First-principles data

Calculations on AlSiO$_{3}$ (space group P$\bar{3}$1m) with SevenNet-l3i5 (machine-learned potential) yield an elastic stiffness coefficient c$_{44}$ of 42.54 GPa, a Poisson's ratio from the Hill-averaged bulk and shear moduli of 0.254, a polycrystalline longitudinal sound velocity of 8.405 km/s, an isotropic aggregate V$_{S}$ of 4.827 km/s and a Debye temperature (elastic) of 711.4 K.
Calculations on Al$_{4}$GaN$_{5}$(001) surface (space group Immm) (14.4 Å thick film) with HSE06 yield a conduction band minimum below the vacuum level of 2.9 eV.